Computed values

| compound | case | theory | remark | ΔE_a,app (covered − clean), with gas-phase reference states [eV] |
|---|---|---|---|---|
| reaction Ru(acac)2(CO)2* + O* → Ru(acac)2(CO)* + CO2* on Ru(0001) precovered with 7.5 O per nm² | 1.59 nm² cell, acac: acetylacetonate | r²SCAN+rVV10//rev-vdW-DF2 | the same calculation in rev-vdW-DF2 missed its lab check on clean surfaces' barriers; only an estimate, as no saddle converged; the clean surface's cell may differ in width; the clean surface's value is doubtful | 2.40 |